Simulation summary

At the RPBE//PBE0-D3(BJ) level, the gas-phase reaction Al(N(CH3)2)3 → AlH(N(CH3)2)2 + CH3NCH2 (remark: the same calculation in ωB97M-V missed its lab check on main-group barriers) shows an enthalpy of activation at 298 K for a single step of 157.4 kJ/mol.
At the r²SCAN-D4//PBE0-D3(BJ) level, the gas-phase reaction Co(acac)3 + HF → CoF(acac)2 + Hacac (acac: acetylacetonato) (remark: not checked against measurements; the saddle lies below the separated products; the products need a change of spin; the barrier from the reactants' complex may be much higher) shows a ΔH^‡ at 298 K for one step, referenced to isolated reactants of 95.6 kJ/mol.
At the rev-vdW-DF2//PBE0-D3(BJ) level, the gas-phase reaction CF3CHCHC(CF3)O → CF2CCHC(CF3)O + HF (remark: the same calculation in ωB97M-V missed its lab check on main-group barriers) shows an enthalpy of activation at 298 K for a single step of 270.3 kJ/mol.
According to r²SCAN+rVV10//PBE0-D3(BJ), the gas-phase reaction Al(Me-amd)(CH3)2 → Al(CH3)3 + CH3NCNCH3 (Me-amd: N,N'-dimethylacetamidinate) (remark: the same calculation in ωB97M-V missed its lab check on main-group barriers; the saddle lies below the separated products; a bond opens before this saddle, over an unknown barrier) has an enthalpy of activation at 298 K for a single step of 233.4 kJ/mol.